Computed values

DFT (r2SCAN) gives decohesion between adjacent (210) planes in sodium chloride (NaCl) (No. 225) (cleaved between atomic layers 1.25 Å apart, each surface terminated by both Na and Cl) a density of broken bonds of 17.1 per nm² and a longitudinal elastic stiffness along the plane's normal of 54 GPa.